DFT results

zinc-blende GaAs (space group F-43m), Si on Ga's site next to a vacancy of Ga, charge -2 / r2SCAN (remark: such values missed their lab check; one k-point can split like atoms by about 0.3 eV) / initial-state As 3d BE shift vs. pristine bulk (one atom, 1.2 Å from defect center) -0.73 eV / As 3d ΔBE (initial state, defective minus perfect crystal, 2-atom average at 3.0 Å from the defect center) -1.10 eV / As 3d ΔBE (initial state, defective minus perfect crystal, 2-atom average at 3.1 Å from the defect center) -0.10 eV / initial-state As 3d BE shift vs. pristine bulk (one atom, 4.0 Å from defect center) -1.15 eV / initial-state As 3d BE shift vs. pristine bulk (one atom, 4.2 Å from defect center) 0.00 eV